Calculated properties

r2SCAN meta-GGA predicts that a V_S (q = 0) center (site 2 of 5) in S5Se3Sn3Ti (P1) (24-atom simulation cell, with respect to the elemental phases) (remark: doubtful: it includes the strain energy of another functional's geometry) has a ΔEf of 1.40 eV.

HISS predicts that GeOsSc (P-62m) has an electronic density of states near the Fermi level (within about 0.4 eV) of 0.125 states/eV per atom.

HSE06 hybrid DFT gives MnNiP (P4/nmm) a calculated VBM–CBM gap of 0.00 eV.

r2SCAN+SOC predicts that a (110) slab of AuBiSn (F-43m) (film thickness 4.8 Å) has a surface energy γ of 0.30 J/m2.

r2SCAN meta-GGA predicts that a Bi_Pb center in alpha-plumbic oxide (1/8 substitution) has a ΔE_sub of -0.54 eV.

HSE06 hybrid DFT gives the (10-10) surface of Ca4Pt3Ag (R-3m) (4.3 Å film) an electronic density of states near the Fermi level (within about 0.2 eV) of 0.357 states/eV per atom.

r2SCAN meta-GGA predicts that a (001) slab of Mg3N3W (Cmcm) (film thickness 6.6 Å) has an E_vac − EF of 3.30 eV.

TM gives the (110) surface of TiRuRhZn (P4mm) (8.6 Å film) an E_vac − EF of 4.68 eV.

r2SCAN+D3(BJ) gives a neutral Te vacancy (next to 1 Bi and 5 Sb) in BiSb5Se6Te3 (P1) (30-atom cell) an avg. 1NN radial relaxation around the defect (+ outward, − inward) of -0.130 Å and a displacement d_max of the most displaced host atom of 0.565 Å.

DFT-LDA gives Au3Bi2Na2Rb (R-3m) a calculated VBM–CBM gap of 0.00 eV.

GAM predicts that GaRu4Y5 (P4/mmm) (remark: doubtful) has an electronic density of states near the Fermi level (within about 0.2 eV) of 0.763 states/eV per atom.

r2SCAN meta-GGA gives a (100) slab of Ag2Au6Zn3 (C2/m) (film thickness 9.2 Å) (remark: doubtful) an electronic density of states near the Fermi level (within about 0.2 eV) of 0.331 states/eV per atom.

HSEsol gives a V_Cu (q = 0) center (site 1 of 3) in Cu3Zn (C2/m) (supercell of 32 atoms) an electronic density of states near the Fermi level (within about 0.4 eV) of 0.204 states/eV per atom.

r2SCAN+SOC predicts that a Hf_Nb center in GaNb2Zn3 (R-3m) (1/8 substitution) has an electronic density of states near the Fermi level (within about 0.4 eV) of 0.432 states/eV per atom.

DFT-LDA predicts that a Nb_Sn center in copper zinc tin sulphide (Cu2ZnSnS4) (Pmn21) (1/4 substitution) (remark: doubtful: it includes the strain energy of another functional's geometry) has a ΔE_sub of -0.66 eV.

HSE06 hybrid DFT predicts that CsMgTlF4 (I4mm) has a mean atomic volume of 18.2 Å³ per atom.

HSE06 hybrid DFT predicts that a (101) slab of L10 IrV (film thickness 13.1 Å) has an E_vac − EF of 4.58 eV.

DFT (PBEsol) predicts that a neutral Ti vacancy in Ti2Ru3Ga (P4/mmm) (24-atom cell, from the pure elements) has a ΔEf of 5.10 eV.

DFT-LDA predicts that a (110) slab of Se4V5 (I4/m) (film thickness 19.5 Å) has an E_vac − EF of 4.05 eV.

r2SCAN+D4 gives a (100) slab of Ag4Au5 (I4/mmm) (film thickness 8.6 Å) a surface energy γ of 1.39 J/m2.

r2SCAN+rVV10 predicts that a Ga_Hg center in HgO2Rb2 (I4/mmm) (1/9 substitution) has a total magnetic moment per cell of 1 Bohr magnetons and a maximum spin magnetic moment on a single atom of 0.139 Bohr magnetons.

DFT-LDA gives a (100) slab of GaMnNiPd (I-4m2) (film thickness 9.5 Å) an E_vac − EF of 4.70 eV.

r2SCAN meta-GGA gives BaBi3 (Pm-3m) a mean atomic volume of 34.1 Å³ per atom.

HSE06 hybrid DFT predicts that Ga2B3P5 (Cm) has a photon energy at which the absorption coefficient reaches 10 μm⁻¹ of 3.709 eV, an optical reflectance for 589 nm light of 27.60 %, a real refractive index (589 nm) of 3.214, a k (589 nm) of 0.010, a real refractive index (193 nm) of 3.143 and a k (193 nm) of 3.408.